DFT results

According to r2SCAN meta-GGA, bulk InSb (F-43m) in which 1.56% of the antimony sites are occupied by selenium (impurity density 2.3×10²⁰ cm⁻³) (periodically arranged neutral dopants, cell fixed to the undoped r2SCAN+rVV10 one) (remark: not checked against measurements) has a SOC-induced change in EF − E_CBM (undoped host, rigid-band approximation, same electron concentration) of -0.123 eV. At the B3LYP-D4/C-PCM with 12 explicit outer waters level, aqueous [In(C4H4O6)(OH)(H2O)4] (octahedral, singlet, ligand bound by 1 carboxyl O, protonated at alcohol O ×2; ligand, in any protonation state: L-tartrate) shows a mean In–O_carboxyl distance of 2.191 Å, an average In–O distance to the hydroxo ligands of 2.087 Å, an average In–O distance to the coordinated water molecules of 2.230 Å, a number of hydrogen bonds donated to outer-sphere water molecules of 6 and a hydrogen-bond number NHB (donor: outer waters, acceptor: solute) of 7. At the DFT (PBEsol) level, Y diffusion along the coincidence-site-lattice interface between Rh(111) and O-terminated α-quartz SiO2(0001) (13:4 coincidence cell, rotation angle 13.9°, SiO2 strained by -1.5% and -1.5%) (remark: the same calculation in r2SCAN missed its lab check; an idealized interface; metastable, as the host can rebuild around the defect; the defect probably lies lower away from the interface) shows a relative energy of the Y interstitial or interstitialcy, referenced to the most stable Y state there of 1.38 eV. According to r2SCAN meta-GGA, the V_O-In_Hf complex in monoclinic hafnia (space group P21/c) (net charge -3, at the O lattice position having 3 Hf atoms 2.04 to 2.14 Å away) (remark: such values missed their lab check) has an oxygen 1s initial-state chemical shift in binding energy, referenced to the perfect host and averaged over the 2 atoms in the highest-valued of 3 distinct sets located 3.2 Å from the centre of the defect of -0.43 eV, an initial-state ΔBE(O 1s) vs. defect-free crystal (single atom at r = 3.3 Å from defect center) of -1.23 eV, an initial-state ΔBE(O 1s) vs. defect-free crystal (single atom at r = 3.4 Å from defect center) of -0.24 eV and an initial-state ΔBE(O 1s) vs. defect-free crystal (single atom at r = 3.6 Å from defect center) of -0.47 eV. At the BEEF-vdW on rescaled rev-vdW-DF2 geometries level, subsurface F_i in Cu(100) (1.7 F/nm², most stable site at a depth of 2.15–4.3 Å) (remark: the same calculation in rev-vdW-DF2 missed its lab check on pure metals) shows a formation energy of absorbed fluorine from HF(g) with ½ H2(g) as byproduct (negative means exothermic) of 2.49 eV. According to HSE06 on r2SCAN geometries, a Ga atom (bonded to 5 O; 3.87 Å from the defect) at an O vacancy with one H 2.3 Å away (charge -1; as H on metal; the missing O was bonded to 1 In and 3 Ga; the metals nearest to the vacant site are Ga at 1.6 Å, Ga at 1.7 Å, Ga at 2.3 Å, In at 2.7 Å and Ga at 3.3 Å) in a-In-Ga-O (cation ratio In:Ga = 1:2) (remark: such values missed their lab check; a learned potential made the glass; metals trap two of the electrons, and in HSE06 such forms are almost never as stable as charge +1) has a quadrupole interaction constant C_Q of the ⁷¹Ga nucleus of 12.7 MHz. According to harmonic transition-state theory on optB88-vdW//rev-vdW-DF2, surface decomposition of CHCHNH2* to CHCHNH* + H* on the Al termination of Ni2Al3(10-11) (remark: the same calculation in rev-vdW-DF2 missed its lab check on barriers) has a log10 of the forward rate constant in s⁻¹ at 200 °C of 5.6, a log10 of the forward rate constant in s⁻¹ at 300 °C of 7.1, a log10 of the forward rate constant in s⁻¹ at 400 °C of 8.1 and a 300 °C reverse rate constant per site at unit coverages, log10(k/s⁻¹) of -1.0. According to r2SCAN meta-GGA, an unsupported (111) film with a thickness of 1.1 nm, made of osmium monosilicide (OsSi) (space group Pm-3m) (13-layer slab, Si-terminated on both sides) (remark: not checked against measurements) has an energy per atom relative to the bulk crystal at 0 K (excess atoms referenced to diamond-structure Si) of 0.214 eV per atom and an excess energy normalized by nominal surface area (T = 0 K, extra atoms referred to diamond-phase Si) of 1.49 J m⁻².